{"formula": "a Ge dangling bond (backed by two Si and one Ge) with N in place of the Ge near the interface of SiO2 on relaxed Si0.25Ge0.75(001)", "case": "1.4 Å into the Si0.25Ge0.75 from interface 1", "xc": "hybrid DFT (HSE06)", "remark": "one site in one model; not checked against measurements", "passivation reaction energy (negative if exothermic) exchanging atoms with N2 molecules and Ge (Fermi level at mid-gap of Si0.25Ge0.75) [eV]": -0.47}